DFT results

DFT-PBE gives the Co2AlSi2 (11-20) surface (space group No. 164) (5.8 Å thick film) (remark: doubtful: it includes the strain energy of another functional's geometry) a surface energy of 1.70 J/m².